Computed values

Compound  Space group  Case  Method  Result
Ag1 Al1 Cu1 Ni1  P4mm, No. 99  -  PBEsol  formation energy -0.19 eV per atom
C15 ZrV$_2$  -  -  LDA  density of states within about 0.4 eV of the Fermi level 1.676 states/eV per atom
IrCoNiAl3  P4mm  neutral Ni vacancy, 24-atom cell  PBEsol  density of states within about 0.4 eV of the Fermi level 0.392 states/eV per atom; spin polarisation near the Fermi level 7.54 %; net spin moment of the cell 1.378 μB; largest spin moment on one atom 0.395 μB
C2 Hf3 N2 Ta1  R$\bar{3}$m, No. 166  $\mathrm{Zr_{Hf}}$ (next to 6 N), 1 in 12  SevenNet-l3i5 (machine-learned potential)  substitution energy 0.30 eV